DFT results

When an In atom (bonded to 6 O; 3.91 Å from the defect) at interstitial H (charge -1; as a hydroxyl; nearest metals Zn at 2.4 Å, Ga at 2.5 Å, In at 2.5 Å, In at 2.8 Å and Ga at 3.2 Å) in low-density amorphous InGaZnO₄ (5.53 g/cm³) is calculated with HSE06 on r2SCAN geometries (remark: such values missed their lab check, which had only other elements; a learned potential made the glass; metals trap two of the electrons, and in HSE06 such forms are almost never as stable as charge +1; includes a lasting rearrangement of the glass), the nuclear quadrupole interaction constant C_Q(¹¹⁵In) is -216 MHz.